Formula; Symmetry; Case; Theory; Remark; Result
Al8C3N4; R-3m; neutral N vacancy (site 2 of 2), 45-atom cell; GGA-PBEsol; -; electronic DOS in a window of about ±0.4 eV centered on the Fermi energy 0.062 states/eV per atom
SnGe7; P-43m; -; GFN1-xTB (tight binding); -; electronic DOS in a window of about ±0.4 eV centered on the Fermi energy 0.067 states/eV per atom
Ti₄C₃N; Pm-3m; neutral interstitial O atom (Oᵢ), supercell of 32 atoms; GGA-PBEsol; -; electronic DOS in a window of about ±0.4 eV centered on the Fermi energy 0.251 states/eV per atom
Hf₂V₂GeSi; P4mm; -; GGA-PBE; -; electronic DOS in a window of about ±0.4 eV centered on the Fermi energy 0.454 states/eV per atom
PbSiGe₂; R3m; -; GGA-PBE; -; electronic DOS in a window of about ±0.4 eV centered on the Fermi energy 0.180 states/eV per atom
WHf3Se8; Pmm2; Br substituting for Se (site 2 of 4), 1 in 16; optB88-vdW; -; electronic DOS in a window of about ±0.4 eV centered on the Fermi energy 0.513 states/eV per atom
CaZn₅; P6/mmm; Al substituting for Zn (Al_Zn) (6-fold site), Al doping level: 6.67%; GGA-PBE; doubtful; electronic DOS in a window of about ±0.4 eV centered on the Fermi energy 0.300 states/eV per atom
TaNb₂Cr₃N₆; P31m; -; SCAN; -; "electronic DOS in a window of about ±0.4 eV centered on the Fermi energy 0.454 states/eV per atom; spin polarization around the Fermi energy 2.38 %; maximum site-projected spin moment 2.198 Bohr magnetons"
Pt2Si3C3Sn2; P3m1; neutral C vacancy (next to 1 Si), 40-atom cell; GGA-PBEsol; -; electronic DOS in a window of about ±0.4 eV centered on the Fermi energy 0.232 states/eV per atom
NbPtSSe₃; P3m1; neutral S self-interstitial (Sᵢ), supercell of 24 atoms; DFT-LDA; -; electronic DOS in a window of about ±0.4 eV centered on the Fermi energy 0.350 states/eV per atom
Zr2V3Fe; R-3m; -; GGA-PBEsol; -; electronic DOS in a window of about ±0.4 eV centered on the Fermi energy 0.980 states/eV per atom
beta-tin-type InSb; I-4m2; neutral In vacancy, 32-atom cell; GGA-PBEsol; doubtful; electronic DOS in a window of about ±0.4 eV centered on the Fermi energy 0.419 states/eV per atom
La4BiSb; I4mm; As substituting for Sb, 1 in 5; r²SCAN; -; electronic DOS in a window of about ±0.4 eV centered on the Fermi energy 1.072 states/eV per atom
Cr₆CdGe; Pm-3; neutral Ge-on-Cd antisite (Ge_Cd), supercell of 32 atoms; GGA-PBE; -; electronic DOS in a window of about ±0.4 eV centered on the Fermi energy 0.766 states/eV per atom
Ir₂ZnSi₂; P-3m1; -; GGA-PBE; -; electronic DOS in a window of about ±0.4 eV centered on the Fermi energy 0.306 states/eV per atom
TaNBr; P3m1; -; SCAN; -; electronic DOS in a window of about ±0.4 eV centered on the Fermi energy 0.402 states/eV per atom
Sn₂S₂SeTe; P3m1; -; PBE+D3(BJ); -; electronic DOS in a window of about ±0.4 eV centered on the Fermi energy 0.259 states/eV per atom
6R-calcium disilicide; R-3m; Sn substituting for Si (Sn_Si) (site 1 of 2), 1 of 16 replaced; GGA-PBEsol; doubtful; electronic DOS in a window of about ±0.4 eV centered on the Fermi energy 0.195 states/eV per atom
TaMoCN; P3m1; O substituting for N (next to 6 Mo), 25% O; GGA-PBEsol; -; electronic DOS in a window of about ±0.4 eV centered on the Fermi energy 0.386 states/eV per atom
InGaNAs; R3m; neutral N monovacancy (V_N), -1% biaxial strain in the (0001) plane of the ordered structure, 28-atom supercell; GGA-PBE; -; electronic DOS in a window of about ±0.4 eV centered on the Fermi energy 0.203 states/eV per atom
TiCrC₂; R-3m; Mo substituting for Cr (Mo_Cr), 1 of 7 replaced; GGA-PBEsol; -; electronic DOS in a window of about ±0.4 eV centered on the Fermi energy 0.511 states/eV per atom
Nb₅MoN₆; P-6m2; Bi substituting for Nb (Bi_Nb) (site 3 of 3), Bi doping level: 20%; r²SCAN; -; electronic DOS in a window of about ±0.4 eV centered on the Fermi energy 0.422 states/eV per atom
YNi2Rh3; Cmmm; -; GGA-PBEsol; -; electronic DOS in a window of about ±0.4 eV centered on the Fermi energy 1.332 states/eV per atom
HfZr₇C₆N₂; C2/m; -; r2SCAN+rVV10; -; electronic DOS in a window of about ±0.4 eV centered on the Fermi energy 0.175 states/eV per atom